Simulation summary

We ran DFT-LDA on Zr$_2$N$_2$S in P6$_3$/mmc, hexagonal (+3% uniaxial strain along [1-100], other dimensions held) and found that its lowest optical-branch frequency at the BZ center (negative for an imaginary mode) is 68.00 cm^-1, its orientationally averaged electronic relative permittivity ε$_r$,∞ is 9.750 and its directionally averaged long-wavelength refractive index is 3.123.
We ran PET-OMAD-S+D3(BJ) (machine-learned potential) on MgZn$_2$S$_3$ in P3m1, trigonal (+3% biaxial strain in the (0001) plane, other dimensions held) and found that its lowest optical-branch frequency at the BZ center (negative for an imaginary mode) is 61.35 cm^-1.
When ordered Sn$_{0.5}$Ge$_{0.5}$O$_2$ in Cmmm, orthorhombic is calculated with GGA-PBEsol, the lowest optical-branch frequency at the BZ center (negative for an imaginary mode) is 111.7 cm^-1.
When ordered MgS$_{0.5}$Se$_{0.5}$ in P4/mmm, tetragonal (-1.5% uniaxial strain along [110]) is calculated with GGA-PBEsol, the lowest optical-branch frequency at the BZ center (negative for an imaginary mode) is 90.87 cm^-1.
When GaAlNAs in P3m1, trigonal (+2% biaxial strain in the (0001) plane) is calculated with revPBE, the lowest optical-branch frequency at the BZ center (negative for an imaginary mode) is 81.31 cm^-1.
When ordered Sc$_{0.25}$Ga$_{0.25}$Al$_{0.5}$N in P3m1, trigonal is calculated with DFT-LDA, the lowest optical-branch frequency at the BZ center (negative for an imaginary mode) is 96.05 cm^-1.
We ran MACE-MPA-0+D3(BJ) (machine-learned potential) on a nanosheet of molybdenum diselenide (-1% biaxial strain in its plane) and found that its lowest optical-branch frequency at the BZ center (negative for an imaginary mode) is 156.7 cm^-1.
When ordered Sn$_{0.5}$Si$_{0.5}$O$_2$ in P$\bar{3}$m1, trigonal is calculated with GGA-PBEsol, the lowest optical-branch frequency at the BZ center (negative for an imaginary mode) is -236.1 cm^-1.